{"compound": "PbSnF₈", "space_group": "Pmma, No. 51", "method": "r2SCAN+rVV10", "density ρ [g/cm³]": 6.49, "energy relative to competing phases [meV/atom]": 3, "cohesive energy [eV atom⁻¹]": 3.75}
{"compound": "Sn-doped Al₂₀Ga₂₈N₄₈ under +2% strain", "method": "HSE (32% exact exchange) with Kumagai-Oba charge correction", "(+/−) transition level depth [eV]": -0.0336, "U parameter of the defect centre [eV]": 0.148, "optical ionisation energy [eV]": 1.37}
{"compound": "α-Mg₂P₂O₇", "space_group": "P2₁/c, No. 14", "method": "r²SCAN", "hole self-trapping energy [eV]": 0.96, "separation between the STH level and the top of the valence band [eV]": 2.43}
{"compound": "ScBeAlC2", "space_group": "P3m1", "method": "r²SCAN", "density ρ [g/cm³]": 3.37, "energy relative to competing phases [meV/atom]": -39, "cohesive energy [eV atom⁻¹]": 5.87}
{"compound": "LaIr", "space_group": "P4/mmm", "method": "r2SCAN+rVV10", "mean atomic volume [Å³ per atom]": 22.6}
{"compound": "AcIr₃B₂", "space_group": "P6/mmm, No. 191", "method": "r²SCAN", "mean atomic volume [Å³ per atom]": 14.4}
{"compound": "Li₂ZnIn₂O₅", "space_group": "Cm, No. 8", "method": "r²SCAN", "enthalpy of formation [eV atom⁻¹]": -1.85}
{"compound": "K₂MoO₄", "space_group": "Pna2₁, No. 33", "method": "r²SCAN", "enthalpy of formation [eV atom⁻¹]": -2.27, "observed": "K2MoO4 (monoclinic, C2/m): formation enthalpy = -1499 kJ/mol"}
{"compound": "Hf₂Bi", "space_group": "C2/m, No. 12", "method": "r2SCAN+rVV10", "enthalpy of formation [eV atom⁻¹]": -0.21}
{"compound": "HfO2: polar orthorhombic HfO2 with 1 La and 1 Zr added, and 2 Hf and 1 O removed, in charge state −2, structure 992fb1", "method": "PBEsol", "energy difference ΔE with respect to the starting configuration [eV]": -0.38}
{"compound": "AuThN", "space_group": "R3̄m, No. 166", "method": "r2SCAN+rVV10", "mean atomic volume [Å³ per atom]": 20.6}
{"compound": "ThTc2", "space_group": "R-3m", "method": "GGA-PBE", "enthalpy of formation [eV atom⁻¹]": -0.09}
{"compound": "CaC2-type BaO₂(001)", "method": "r2SCAN+rVV10", "valence band maximum below the vacuum level [eV]": 4.64}
{"compound": "Y₂BiO₂(103)", "space_group": "I4/mmm, No. 139", "method": "r2SCAN+rVV10", "E_surf [J/m2]": 1.00}
{"compound": "double perovskite Cs₂NaBiCl₆", "method": "HSE", "calculated minimum direct band gap [eV]": 4.87}
{"compound": "ordered BaHf₀.₅Zr₀.₅O₃", "space_group": "Fm3̄m, No. 225", "system": "element: O, temperature: 1200, vacancies: 2", "method": "PET-MAD corrected by r2SCAN, by classical dynamics", "remark": "an upper limit", "log₁₀ D*(O) (value or upper bound, 1200 K, 2% O vacancies, MD with a DFT-corrected MLIP) [cm²/s]": -7.62, "log₁₀ σ_O (ionic, 1200 K, 2% of O sites vacant, value or upper limit) [log₁₀ of S/cm]": -2.31}